In2MgF4 in P42/mbc, tetragonal, carriers: holes | HSE06 with spin-orbit coupling where it matters, averaged at 300 K | average hole effective mass (HSE06) 1.34 m_e
CdSrAsF in P4/nmm, tetragonal | HSE06 with spin-orbit coupling where it matters, averaged at 300 K, over all directions | average hole effective mass (HSE06) 0.58 m_e